Computed values

formula, case, functional, remark, result
"HfO2(-111) (monoclinic, hydroxylated, terminal OH 2.3/nm², bridging OH 2.3/nm²)", "band of the Hf-O stretch of O bonded to Hf and Mo (mixed with the Hf-O stretch of OH bonded to three Hf; the lower in wavenumber of 2 such; one mode per cell) at the reacting site after the step O-H* + O-MoO2Cl* → (O)2MoO2* + HCl (earlier: MoO2Cl2 binds at O-H and loses Cl as HCl), 1.3 nm² cell", rev-vdW-DF2, "not checked against measurements; other bonds also changed, which the equation doesn't show; the product may have lower forms; less sure, as it couples to atoms that were held", "infrared intensity (per cell, field normal to the surface) 0.3 km/mol"
α-cristobalite SiO2(101) with a surface Cl concentration of 4.9 × 10¹⁴ atoms/cm², "etch step (*O)3SiCl + HCl(g) + H2O(g) → (*O)2SiCl2 + *OH + H2O(g) (HCl breaking the Si-O back bond, with H2O as the proton's relay), 1.63 nm² cell", r2SCAN+rVV10, not checked against measurements; a better way to the gas may need less, desorption energy of the gaseous product 0.47 eV